Calculated properties

Co8Pd (space group I4/mmm), dilute Mg solute by r²SCAN => enthalpy of dissolution per Mg atom 0.32 eV, heat of solution of magnesium at its solubility limit 2.17 eV, change in crystal volume on incorporating a single magnesium impurity 4.8 Å³